Simulation summary

gas-phase dissociation ZnMe(OMe) → ZnMe + OCH3
functional: CCSD(T)//ωB97X-D3(BJ)
remark: not checked against measurements
bond dissociation energy at 0 K: 3.90 eV

the gas-phase dissociation MoOCl(OEt) → MoCl(OEt) + O
functional: B2GP-PLYP-D3(BJ)//ωB97X-D3(BJ)
remark: not checked against measurements
bond dissociation energy at 0 K: 6.95 eV

gas-phase dissociation InMe3(PH3) → InMe2(PH3) + CH3
functional: PBE0-D3(BJ)//ωB97X-D3(BJ)
remark: not checked against measurements
bond dissociation energy at 0 K: 2.65 eV

gas-phase dissociation IrCp(C2H4)(CO) → Ir(C2H4)(CO) + Cp
functional: B2GP-PLYP-D3(BJ)//ωB97X-D3(BJ)
remark: not checked against measurements
bond dissociation energy at 0 K: 4.42 eV

gas-phase dissociation ScCl2(NHMe) → ScCl(NHMe) + Cl
functional: CCSD(T)//ωB97X-D3(BJ)
remark: not checked against measurements
bond dissociation energy at 0 K: 5.43 eV

gas-phase dissociation B(vinyl)2 → B(vinyl) + C2H3
functional: B2GP-PLYP-D3(BJ)//ωB97X-D3(BJ)
remark: not checked against measurements; spin-contaminated
bond dissociation energy at 0 K: 4.08 eV

gas-phase dissociation GeH2(NHMe2) → GeH(NHMe2) + H
functional: PBE0-D3(BJ)//ωB97X-D3(BJ)
remark: not checked against measurements
bond dissociation energy at 0 K: 2.91 eV

the gas-phase dissociation SiMe(NEt2) → SiMe + NEt2
functional: CCSD(T)//ωB97X-D3(BJ)
remark: not checked against measurements
bond dissociation energy at 0 K: 4.04 eV

the gas-phase dissociation RuOCl → RuO + Cl
functional: r2SCAN-D4//ωB97X-D3(BJ)
remark: not checked against measurements; a ground state's spin is unsure
bond dissociation energy at 0 K: 3.72 eV

dissociation of LaOBr into LaBr and O in the gas phase
functional: r2SCAN-D4//ωB97X-D3(BJ)
remark: not checked against measurements; a ground state's spin is unsure
bond dissociation energy at 0 K: 7.68 eV

gas-phase dissociation CF3OCF=CF2 → CF3O + C2F3, parent molecule: perfluoro(methyl vinyl ether)
functional: ωB97M-V//ωB97X-D3(BJ)
remark: not checked against measurements
bond dissociation energy at 0 K: 4.81 eV

BF + OH dissociation channel of the isolated BF(OH) molecule
functional: B2GP-PLYP-D3(BJ)//ωB97X-D3(BJ)
remark: not checked against measurements
bond dissociation energy at 0 K: 4.10 eV

the gas-phase dissociation C5F10O → (CF3)2CFC(O)CF2 + F, parent molecule: perfluoro(3-methyl-2-butanone)
functional: PBE0-D3(BJ)//ωB97X-D3(BJ)
remark: not checked against measurements
bond dissociation energy at 0 K: 4.54 eV

gas-phase dissociation Si(O)Me → SiMe + O
functional: B2GP-PLYP-D3(BJ)//ωB97X-D3(BJ)
remark: not checked against measurements
bond dissociation energy at 0 K: 6.12 eV

gas-phase dissociation ZnMe2(NHMe2) → ZnMe(NHMe2) + CH3
functional: B2GP-PLYP-D3(BJ)//ωB97X-D3(BJ)
remark: not checked against measurements
bond dissociation energy at 0 K: 3.10 eV

dissociation of SnBr2I into SnBrI and Br in the gas phase
functional: PBE0-D3(BJ)//ωB97X-D3(BJ)
remark: not checked against measurements
bond dissociation energy at 0 K: 1.62 eV

CF3 + NO dissociation channel of the isolated CF3NO molecule, parent molecule: trifluoronitrosomethane
functional: PBE0-D3(BJ)//ωB97X-D3(BJ)
remark: not checked against measurements
bond dissociation energy at 0 K: 1.57 eV

gas-phase dissociation Hacac → CH3C(O)CHC(CH2)OH + H, parent molecule: acetylacetone (enol)
functional: r2SCAN-D4//ωB97X-D3(BJ)
remark: not checked against measurements
bond dissociation energy at 0 K: 3.68 eV

gas-phase dissociation GeMe3(OAc) → GeMe2(OAc) + CH3
functional: ωB97M-V//ωB97X-D3(BJ)
remark: not checked against measurements
bond dissociation energy at 0 K: 3.49 eV

the gas-phase dissociation PO2Br → POBr + O
functional: CCSD(T)//ωB97X-D3(BJ)
remark: not checked against measurements
bond dissociation energy at 0 K: 4.87 eV

dissociation of HCOF into HCO and F in the gas phase
functional: r2SCAN-D4//ωB97X-D3(BJ)
remark: not checked against measurements
bond dissociation energy at 0 K: 5.12 eV

dissociation of GeFCl into GeCl and F in the gas phase
functional: CCSD(T)//ωB97X-D3(BJ)
remark: not checked against measurements
bond dissociation energy at 0 K: 5.45 eV

gas-phase dissociation GeMe3(NSi2H6) → GeMe2(NSi2H6) + CH3
functional: B2GP-PLYP-D3(BJ)//ωB97X-D3(BJ)
remark: not checked against measurements
bond dissociation energy at 0 K: 3.38 eV

the gas-phase dissociation Si(OH)2(OMe) → Si(OH)2 + OCH3
functional: r2SCAN-D4//ωB97X-D3(BJ)
remark: not checked against measurements
bond dissociation energy at 0 K: 2.93 eV